Simulation summary

## HfS2 on WSSe
r2SCAN+rVV10 with HSE06 band edges results
remark: this method failed a lab check: barrier for holes
ΔE_v (WSSe relative to HfS₂): 1.62 eV

## TeO₂/SnS₂ van der Waals heterostructure
r2SCAN+rVV10 with HSE06 band edges results
remark: this method failed a lab check: barrier for holes
ΔE_v (SnS₂ relative to TeO₂): -0.760 eV